Simulation summary

Formula & System & Theory & Remark & Result \\
\hline
gaseous RuBr3 & - & ωB97M(2)//PBE0-D3(BJ) & - & energy of the sextet relative to the quartet 35.6 kJ/mol; energy of the doublet relative to the quartet 38.1 kJ/mol \\
gaseous FeCl & - & PBE0-D3(BJ) & a ground state's spin is unsure & energy of the sextet relative to the quartet -18.0 kJ/mol \\
gaseous Fe(dmp)3 & dmp: 3-dimethylaminopropyl & ωB97M-V//PBE0-D3(BJ) & a ground state's spin is unsure & energy of the sextet relative to the quartet 47.3 kJ/mol; energy of the doublet relative to the quartet 56.6 kJ/mol \\
gaseous FeI & - & ωB97M-V//PBE0-D3(BJ) & a ground state's spin is unsure & energy of the sextet relative to the quartet 25.1 kJ/mol \\
gaseous FeBr & - & ωB97M-V//PBE0-D3(BJ) & a ground state's spin is unsure & energy of the sextet relative to the quartet 17.1 kJ/mol \\